| Compound | System | Functional | Remark | Surface energy [J/m2] |
|---|---|---|---|---|
| (1 1 0)-oriented delta′-Ti$_2$N surface | 7.3 Å film | PBE | doubtful: it includes the strain energy of another functional's geometry | 2.74 |